Simulation summary

the gas-phase oxidative addition Rh(C2H4)2(acac) + CH4 → RhH(C2H4)2(acac)(CH3), acac: acetylacetonate
functional: transition-state theory with Eckart tunneling on ωB97M-V//ωB97X-D3(BJ)
remark: this method missed its lab check on rates; may be far slower at low pressure
log10 P_rxn (per collision, T = 100 °C, high-pressure limit): -25.6
log10 P_rxn (per collision, T = 200 °C, high-pressure limit): -20.9
log10 P_rxn (per collision, T = 300 °C, high-pressure limit): -17.9
log10 P_rxn (per collision, T = 400 °C, high-pressure limit): -15.6

wurtzite AlN alloyed with Zn and Si at 16.7% and 16.7% of the cation sites, respectively, (0001) film, 0% biaxial strain, Al32Zn8Si8N48 SQS cell, homogeneous polarization switching via the h-BN-like structure
functional: PBEsol
remark: not checked against measurements
switching barrier Eb: 470.0 meV per formula unit
energy of the polarization-reversed state with respect to the starting state, for a fixed dopant arrangement: 0.2 meV per formula unit
ferroelectric polarization Ps along c, half of the total reversal 2P_s: 137.4 μC/cm²

the gas-phase ligand exchange ReF6 + BH3 → ReHF5 + BH2F
functional: ωB97X-D3(BJ)
interatomic distance R(Re-H) of the newly created bond in the first product: 1.64 Å
Re–H Mayer bond order in the first product (new bond): 0.95
Hirshfeld charge q(Re) in the first product: 0.83 e
d(B–F) of the new bond in the second product: 1.32 Å
Mayer bond order of the new B-F bond in the second product: 1.21
Hirshfeld partial charge q(B) in the second product: 0.26 e

SiClCH3* dissociation to SiCH3* + Cl* over Si-terminated HfSi(210) (lattice constants b < c < a)
functional: rev-vdW-DF2
remark: this method missed its lab check; the saddle has no imaginary mode on a rigid slab; the top lies below the separated reactants or products
energy barrier for the surface reaction from the adsorbed initial state: 0.08 eV

RuTi (Pm-3m, no. 221), Y impurity, chemical potentials bounded by the elemental phases or spontaneous vacancy formation, competing compounds not considered
functional: PBEsol on r2SCAN geometries
remark: the same calculation in r2SCAN missed its lab check; may not be converged with the cell's size; this route is in doubt
equilibrium activation energy Q for diffusion via Ru vacancies in the Ru-rich limit, measured from its lowest-energy site: 10.02 eV
activation energy for Ru-vacancy-mediated diffusion at equilibrium under Ti-rich conditions, referenced to the most stable site: 5.49 eV

Ru(0001), with a full layer of H in fcc hollows, intact adsorbed SiCl2, coverage 0.99 per nm²
functional: r2SCAN on r2SCAN+rVV10 geometries
remark: a bond of the surface opens
work function Φ of the adsorbate/substrate system: 5.25 eV

interstitial Co atom in organosilicate glass (SiCOH) with 25% CH2 bridges, q = +1, midgap Fermi level, mean over the most stable site in each supercell
functional: DD-PBE0 on r2SCAN geometries
remark: not checked against measurements; the glass is a bond-switching model
E_sol vs. isolated Co atom: -1.10 eV

ordered Ga0.125Al0.875N (Cm, no. 8), vanadium at the gallium position, ordered phase of the alloy
functional: HSE06
remark: this method missed its lab check
most positive stable charge: 2 e
lower end of the stable charge-state range: -1 e

amorphous multicomponent oxide with In, Ga and Zn cations in a mole ratio of 2:1:1, Ga atom (with a share of the trapped electrons; neighbours O at 1.85, 1.85 and 2.00 Å; nearest metal Ga at 2.43 Å; 1.7 Å from the defect) at an O vacancy (charge 0; the missing O was bonded to 1 In and 2 Ga; nearest metals Ga at 1.1 Å, Ga at 1.7 Å, In at 2.6 Å, In at 3.0 Å and Zn at 3.3 Å)
functional: r2SCAN ΔSCF
remark: not checked against measurements; a learned potential made the glass
Ga 2p core-level shift (CLS) from the mean Ga binding energy in the pristine film: -0.54 eV

Ga-Zn-O in the amorphous phase (Ga:Zn at. ratio 1:5), H atom (of a hydroxyl; nearest O at 0.987 and 1.84 Å; its O has Zn at 1.97 Å (which has 4 O), Zn at 2.04 Å (4 O), Zn at 2.12 Å (5 O)) at interstitial H (charge +1; as a hydroxyl; nearest metals Zn at 2.4 Å, Zn at 2.4 Å, Zn at 2.5 Å, Zn at 2.5 Å and Zn at 2.7 Å)
functional: r2SCAN
remark: such values missed their lab check, which had only other elements; a learned potential made the glass
nuclear quadrupole coupling constant C_Q of ²H: 0.227 MHz
EFG tensor asymmetry: 0.05

hydroxylated monoclinic HfO2 (-111) facet with 2.3 terminal OH and 2.3 μ-OH groups per nm², surface Hf atom (bonded to 7 O; 1.5 Å below the adsorbate-free surface's top heavy atom) beside intact adsorbed Ti(OMe)4, coverage 0.76 × 10¹⁴ cm⁻²
functional: PBEsol ΔSCF on r2SCAN+rVV10 geometries
remark: its lab check passed, but had no case like this; its calibration, in a metal, may not carry over; a bond of the surface opens; less sure for a transition metal in a compound
Hf 4f7/2 binding energy (referenced to the vacuum level of the adsorbate-free surface, calibrated to one measured line): 20.84 eV

CH3C(CH3)O adsorbed on the Pt (111) facet
functional: detailed balance with unit sticking on rev-vdW-DF2
remark: this method missed its lab check on binding energies
log10 of the thermal desorption rate constant k_des in s⁻¹ at 200 °C: 10.2
log10 of the thermal desorption rate constant k_des in s⁻¹ at 300 °C: 11.3
log10 of the thermal desorption rate constant k_des in s⁻¹ at 400 °C: 12.0

zircon-type ZrSiO4, vacancy–vacancy defect pair (Vac_O–Vac_Si), charge -1, spin 1/2, about C1 symmetry, nucleus: O with 1 Si at 1.62 Å and 2 Zr at 2.27 to 2.28 Å, 2.23 Å from the atom with the most spin
functional: DD-PBE0 on HSE06 geometries
remark: this charge is never the stable one
isotropic ¹⁷O HFCC: -74.9 MHz
anisotropic ¹⁷O hyperfine coupling constant b (A∥ = a + 2b): -13.3 MHz
electric quadrupole interaction constant eQV_zz/h of O-17: -3.83 MHz
spin-up minus spin-down electron count in the atom's Voronoi cell: 0.080 electrons

α-cristobalite SiO2(101) with 4.9 single silanols per nm², etch step (*O)HfF3 + H2O(g) → *OH + HfF3(OH)(g) (H2O breaking the last Hf-O back bond; once the site has reacted with 2 HF; Hf in place of the reacting Si atom; the site also has a dative bond to *OH), 1.63 nm² cell
functional: rev-vdW-DF2//r2SCAN+rVV10
remark: not checked against measurements; the reference surface relaxed to a lower form
initial-state adsorption energy Ead (negative for binding): -0.78 eV
ΔE (separated reactants → separated products): 1.17 eV
energy of the separated products relative to the separated reactants for the best site found: 1.05 eV

zinc-blende GaAs (F-43m), B on Ga's site next to a vacancy of Ga, charge -2, spin 1/2, about Cs symmetry, nucleus: Ga with 4 As at 2.44 to 2.50 Å, 2.5 Å from the atom with the most spin, mean of 2 alike
functional: HSE06
remark: the isotropic part lacks core polarization
A_iso(⁶⁹Ga): -44.2 MHz
b(⁶⁹Ga) (axial hf term, A∥ = a + 2b): 3.71 MHz

(0001) surface of β-Si3N4 bearing 6.0 Cl and 6.0 NH per nm², recoil ejection of N from the surface, N knocked outward at 0° to the surface normal, starting 1.73 Å below the highest atom, 3 N-Si bonds to the substrate, 1.50 nm² supercell at 0 K
functional: r2SCAN molecular dynamics
remark: not checked against measurements
recoil ejection threshold: 13.5 eV
recoil-threshold to frozen-atom-removal energy ratio: 1.23